Simulation summary

Crystal	Space group	System	Theory	Theoretical smallest direct gap [eV]
triclinic cadmium hafnium tin oxide (Cd$_4$Hf$_3$SnO$_{12}$)	P$\bar{1}$, no. 2	-3% [001] uniaxial strain	r²SCAN	2.823